Computed values

| Formula | Method | Remark | Single-step enthalpy barrier at 298 K from separated reactants [kJ/mol] |
|---|---|---|---|
| gas-phase reaction WF6 + NH3 → WF5(NH2) + HF | CCSD(T)//PBE0-D3(BJ) | not checked against measurements; the barrier from the reactants' complex may be much higher | 97.0 |